Simulation summary

[MS-B86bl] PtV2Te6, neutral Te vacancy (next to 1 Pt and 2 V) in a sheet, 27-site supercell (remark: doubtful): cell spin magnetic moment = 9.595 μ_B
[DFT (r2SCAN)] CoCuAl2 (Fm-3m), (110) surface plane, d_slab = 8.2 Å: density of states within about 0.2 eV of the Fermi energy = 0.530 states/eV per atom